At the GGA-PBEsol level, Mn3SnC [Cmcm] shows a volume of 12.3 Å³/atom.